First-principles data

Formula  Symmetry  Method  Result
mercury(II) tetrathiocyanatocobaltate(II) (HgCo(SCN)₄)  I4̄  r2SCAN  first-neighbor distance r(C–N) 1.17 Å; first-neighbor distance r(C–S) 1.63 Å; first-neighbor distance r(Co–N) 1.92 Å; first-neighbor distance r(Hg–S) 2.60 Å
Gd₃BiO₄Cl₄  Amm2  r2SCAN  first-neighbor distance r(Bi–O) 2.24 Å; first-neighbor distance r(Gd–O) 2.27 Å; first-neighbor distance r(Gd–Cl) 3.01 Å
Ti₁₂GaAl₃  Pmmm  r2SCAN  closest Ti–Ti contact distance 2.52 Å; first-neighbor distance r(Ti–Ga) 2.82 Å; first-neighbor distance r(Ti–Al) 2.85 Å
Na3LiPt2O6  C2/m  r2SCAN  first-neighbor distance r(Pt–O) 2.04 Å; first-neighbor distance r(Li–O) 2.13 Å; first-neighbor distance r(Na–O) 2.31 Å